Simulation summary

r²SCAN+U gives MnF<sub>4</sub> in No. 109 a theoretical energy band gap of 2.31 eV.

r²SCANh gives CdTiMoO<sub>6</sub> in No. 143 a theoretical energy band gap of 3.82 eV.